Simulation summary

Fe3Ni3B2 in P21, (111) surface by DFT (r2SCAN) => E_surf 2.43 J/m²
MgHg2Se2S(010) surface in Cmc21, #36 by r²SCAN+rVV10 => E_surf 0.40 J/m²
BaPd2As2 in I4/mmm, #139 by DFT (r2SCAN) => magnetic moment per atom 0.00 μB/atom
CdGaSbTe in R3m, #160 by r²SCAN+rVV10 => calculated band gap 0.30 eV
LiAsF6 in R-3 by hybrid DFT (HSE06) => calculated direct gap E_g^dir 8.46 eV, calculated energy gap including spin-orbit interaction 8.41 eV
zirconium pentatelluride (ZrTe5) in Cmcm, #63 by r²SCAN+rVV10 => V/N 33.9 A^3/atom
Ti5C4N in R-3m, #166 by DFT (r2SCAN) => modulus of rigidity 206 GPa, elastic modulus (E) 492 GPa
Nb2B5(001) surface in C2/c, #15 by DFT (r2SCAN) => E_vac − E_F 6.33 eV